Within GGA-PBEsol, Ge2In4La2Rh (No. 139) is found to have a density of states within about 0.2 eV of the Fermi level of 0.433 states/eV per atom, a shear modulus (Hill average) of 42.58 GPa, a Young's modulus (Hill average) of 107.8 GPa, an elastic constant C11 of 130.6 GPa, an elastic constant C12 of 46.72 GPa and an elastic constant C13 of 45.51 GPa.

BaO4Sr3 (No. 221) was studied in HSE06, where its energy of formation equals -2.7 eV/atom.

Within LDA, TiAl3-type InPd3 (uniaxial strain ε = +1.5% along [100]) is found to have a calculated band gap of 0.0 eV.

BaHgI2O2Pb (No. 8) was studied in GGA-PBEsol, where its hole mass (harmonic mean over directions) equals 0.954 m_e, its shear modulus (Hill average) equals 14.86 GPa, its Young's modulus (Hill average) equals 38.64 GPa, its Poisson's ratio (Hill average) equals 0.300 and its longitudinal speed of sound in a polycrystal equals 2.652 km/s.

CdI2-type SiS2 (P-3m1) (at 8 GPa) was studied in r2SCAN-L, where its hole mass (harmonic mean over directions) equals 0.519 m_e.

Within r²SCAN, As2O2Se (No. 139) is found to have a volume of 14 Å³/atom.

Within HSE06, Cu7Nb6 (No. 166) is found to have a density of states within about 0.4 eV of the Fermi level of 0.695 states/eV per atom, a shear modulus (Hill average) of 66.18 GPa, a Young's modulus (Hill average) of 175.3 GPa, an elastic constant C11 of 254.6 GPa, an elastic constant C12 of 136.3 GPa and an elastic constant C13 of 109.0 GPa.

HgMgTe3Zn (No. 44) (sheared by +1.8% between the [010] and [001] axes) was studied in GGA-PBEsol, where its mean electron mass equals 0.07 m_e.

W2MoSe6 (P-6m2) (+0.75% biaxial strain in the (0001) plane) was studied in SCAN, where its calculated smallest direct gap equals 1.348 eV.

GeIBr2 (C2/m) (at 1 GPa) was studied in rev-vdW-DF2, where its volume equals 34 Å³/atom.

In4N3P (No. 8) (+1.6% (001) biaxial strain) was studied in GFN1-xTB (tight binding), where its energy relative to the unstrained cell equals 3.399 meV/atom and its mean in-plane stress, positive in tension equals 1.734 GPa.

Hf2S7Sr3 (No. 139) was studied in HSE06, where its calculated smallest direct gap equals 1.792 eV and its hole mass (harmonic mean over directions) equals 0.691 m_e.